- Yb5Pt2 (C2/c, #15): DFT (r2SCAN) volume per atom 26.7 Å^3/atom
- Mg3Rh2Ga4 (C2/m, #12): DFT (r2SCAN) volume per atom 16.4 Å^3/atom